Computed values

Calculations on a neutral Cl-on-I antisite (Cl_I) in tetragonal Cs2TeCl4I2 [I4/m] (36-atom supercell) with HISS yield a calculated widest gap near the Fermi level of 2.521 eV and a calculated gap between filled and empty levels of 2.521 eV.
With DFT (LDA), we obtain for As-site Si (Si_As) in tetragonal InGaAsSb [P4mm] (substituted fraction x = 1/8) a density of states within about 0.4 eV of the Fermi level of 0.403 states/eV per atom.
With DFT-r2SCAN, we obtain for P substituting for Se in FrScSe2 [P63/mmc] (1 in 16) a net spin moment of the cell of 1 μB and a largest spin moment on one atom of 0.453 μB.
Calculations on hexagonal intermetallic Y6NiIn2 [P-62m] with vdW-DF3-opt1 yield a density of states within about 0.4 eV of the Fermi level of 1.365 states/eV per atom.
Calculations on orthorhombic Ta3V3N10 (tantalum vanadium nitride) [Amm2] with DFT-r2SCAN yield a volume of 12 Å³ per atom.
Calculations on a (110)-oriented film of intermetallic YPdNiIn (approx. thickness 9 Å, Sn instead of the outermost In) with DFT-r2SCAN yield a work function of 3.3 eV.
Calculations on orthorhombic InGa4ScN6 (indium gallium scandium nitride) [Pmm2] with MACE-MPA-0 (machine-learned potential) yield an energy of formation of -0.6 eV per atom.
With DFT-r2SCAN, we obtain for the (001) surface of TiNi4P2 [P42/mnm] (3.5 Å film) a mean distance to the nearest neighbour of 2.249 Å, a distance between the film's outermost nuclei of 2.001 Å and a shortest distance between two atoms of 2.205 Å.
Calculations on a neutral B-on-P antisite (B_P) (site 1 of 7) in rhombohedral Ga4Al2BP7 [R3m] (56-atom supercell) with r²SCAN+D4 yield a calculated widest gap near the Fermi level of 0.617 eV and a calculated gap between filled and empty levels of 0.000 eV.
With DFT-HSE06, we obtain for Sb substituting for As (site 1 of 3) in Mo4As3P [Pm] (1 in 12) a density of states within about 0.4 eV of the Fermi level of 0.411 states/eV per atom.
With HSE12+SOC, we obtain for the (0001) surface plane of rhombohedral intermetallic Rh3Al4 [R-3m] (13.4-Å-thick slab) a work function of 4.4 eV.
Calculations on B-site Si (Si_B) in rhombohedral SrInB2O6 [R-3] (substituted fraction x = 1/8) with r²SCAN+SOC yield a density of states within about 0.4 eV of the Fermi level of 0.439 states/eV per atom.
With PET-OMat-S (machine-learned potential), we obtain for orthorhombic La2NiGaSi2 (lanthanum nickel gallium silicide) [Imm2] an energy of formation of -0.8 eV per atom.
Calculations on rhombohedral intermetallic Ca3Ir2Ga [R-3c] with DFT-r2SCAN yield a density of states within about 0.4 eV of the Fermi level of 0.487 states/eV per atom.
Calculations on Pd2AsSe [P21/c] with rSCAN yield a density of states within about 0.4 eV of the Fermi level of 0.461 states/eV per atom.
Calculations on W-site Ge (Ge_W) (site 2 of 2) in gamma-WO3 (substituted fraction x = 1/8) with DFT-HSE06 (remark: doubtful) yield a substitution energy of 6.8 eV.
With DFT-HSE06, we obtain for the (11-20) surface plane of trigonal intermetallic Mg6Pd2Cu [P-3m1] (4.6-Å-thick slab) (remark: doubtful: it includes the strain energy of another functional's geometry) a surface energy of 0.8 J/m².
With DFT-PBEsol, we obtain for rhombohedral intermetallic Co2PdNi5 [R3m] a bulk modulus of 226 GPa.
With PET-OMAD-S (machine-learned potential), we obtain for a neutral Au-on-Hf antisite (Au_Hf) in hexagonal intermetallic HfAuAl [P-6m2] (36-atom cell, μ_i = μ_i(pure element)) a defect formation energy of 1.2 eV.
With DFT-r2SCAN, we obtain for the (1 1 0) surface plane of orthorhombic TiSe (titanium selenide) [Pnma] (7.5-Å-thick slab) a mean distance to the nearest neighbour of 2.487 Å, a distance between the film's outermost nuclei of 7.926 Å and a shortest distance between two atoms of 2.429 Å.
Calculations on a neutral Ca-on-Zn antisite (Ca_Zn) in rhombohedral intermetallic Ca2Rh3Zn [R-3m] (24-atom supercell) with DFT-r2SCAN yield a density of states within about 0.4 eV of the Fermi level of 0.743 states/eV per atom.
With r²SCAN+SOC, we obtain for Hf-site Mo (Mo_Hf) (12-fold site) in tetragonal Hf5Te4 (hafnium telluride) [I4/m] (substituted fraction x = 1/15) (remark: doubtful: it includes the strain energy of another functional's geometry) a substitution energy of 0.5 eV.
Calculations on a neutral Pt-on-Hf antisite (Pt_Hf) in trigonal HfZrPtSe6 (hafnium zirconium platinum selenide) [P3m1] (36-atom cell, μ_i = μ_i(pure element)) with rVV10 yield a defect formation energy of 3.5 eV.
With DFT-PBEsol, we obtain for neutral Li at an interstitial site (Li_i) in trigonal Ba3TiFe2O9 (barium titanium iron oxide) [P-3m1] (30-atom supercell) (remark: doubtful: the moment doesn't fit the electron count, so bands are partly filled on this k-mesh) a calculated gap between filled and empty levels of 0.000 eV.
With r²SCAN+SOC, we obtain for monoclinic Sc4AsTe2Se2 [C2/m] an energy of formation of -1.6 eV per atom.
With DFT-HSE06, we obtain for the (1 0 0) surface plane of monoclinic MgGa2GeO6 [C2/c] (8.3-Å-thick slab) an ionization potential of 8.5 eV.
Calculations on the (10-10) surface of ZrPd4Al3 [R-3m] (5.0 Å film) with DFT-r2SCAN yield a work function of 4.3 eV.
Calculations on tetragonal MgY2MnB (magnesium yttrium manganese boride) [P4/mmm] with DFT-r2SCAN yield a spin polarisation near the Fermi level of -22.03 %, a shear modulus (Hill average) of 50.54 GPa, a Young's modulus (Hill average) of 120.2 GPa, an elastic constant C11 of 162.8 GPa, an elastic constant C12 of 8.46 GPa and an elastic constant C13 of 20.98 GPa.
With DFT-r2SCAN, we obtain for the neutral Ga vacancy (V_Ga) in tetragonal intermetallic SrAuZnGa2 [I-4m2] (25-atom cell, μ_i = μ_i(pure element)) a defect formation energy of 1.2 eV.
With DFT-PBEsol, we obtain for the (3 1 1) surface plane of Ir (10.4-Å-thick slab) a density of states within about 0.2 eV of the Fermi level of 1.120 states/eV per atom.
With rev-vdW-DF2, we obtain for a (010)-oriented film of intermetallic Al2Cu (≈8-Å-thick layer, film plane {110} in the underlying cubic frame, outermost Cu exchanged for Co) (remark: doubtful) a density of states within about 0.2 eV of the Fermi level of 0.451 states/eV per atom.
Calculations on rhombohedral Ba3NiO4 (barium nickel oxide) [R-3c] with SCAN+rVV10 yield a net moment of 0.2 μB per atom.